| Crystal | Case | Method | Remark | Result |
|---|---|---|---|---|
| W-site P at the symmetric tilt grain boundary with (103) boundary plane and [010] tilt axis in C11b WSi2 | W-site substitution, d = 2.1 Å from the GB plane, GB area per solute 1.00 nm² | r²SCAN | not checked against measurements | segregation energy from a substitutional site in bulk WSi2 (negative if bound) -1.57 eV |
| P substituting for Si at the coincidence interface of tetragonal WSi2(110) with Ti-terminated TiN(111) | one solute atom per 0.71 nm², matched at 4:9 surface cells, rotated by 0.2°, TiN strained by 1.2% and 0.4% | PBEsol | not checked against measurements; an idealized interface, with no sites tried inside the TiN | segregation energy from a substitutional site in bulk WSi2 (negative if bound) (most stable site) -0.76 eV |